Calculated properties

CdMg2S2O (space group Cm, No. 8) by PBEsol -> longitudinal wave speed cL in a polycrystal 5.183 km/s, shear sound speed (polycrystalline) 2.369 km/s, elastic-constant Debye temperature TD 297.2 K